Computed values

* vapor-phase conversion of TiH(CH3)Cl2 and SiH4 into TiH2(CH3)Cl and SiH3Cl by exchange of ligands: ωB97X-D3(BJ) ΔrS(298 K, 1 bar) 18.3 J/(mol K), reaction zero-point energy change ΔE_ZPE -2.9 kJ mol⁻¹
* the gas-phase protolysis WO2Cl2 + CH3C(O)OH → WO2(CH3C(O)O)Cl + HCl: ωB97X-D3(BJ) ΔrS(298 K, 1 bar) -27.9 J/(mol K), reaction zero-point energy change ΔE_ZPE -11.9 kJ mol⁻¹
* the gas-phase abstraction Sb(N(CH3)2)3 + O → Sb(CH3NCH2)(N(CH3)2)2 + OH: ωB97X-D3(BJ) ΔrS(298 K, 1 bar) 37.5 J/(mol K), reaction zero-point energy change ΔE_ZPE -14.6 kJ mol⁻¹
* vapor-phase conversion of RhHCl2 and SiH4 into RhH2Cl and SiH3Cl by exchange of ligands: ωB97X-D3(BJ) ΔrS(298 K, 1 bar) -0.2 J/(mol K), reaction zero-point energy change ΔE_ZPE 5.6 kJ mol⁻¹